Ag1 Pd2 Sb1 in Fm-3m was studied in hybrid DFT (HSE06), where its near-Fermi-level density of states (DOS, window half-width ≈ 0.2 eV) equals 0.385 states/eV per atom and its average vF equals 8.347 10⁵ m/s. ordered Hf0.25Ti0.75Zn in I4/mmm was studied in DFT-PBEsol, where its near-Fermi-level density of states (DOS, window half-width ≈ 0.2 eV) equals 0.983 states/eV per atom.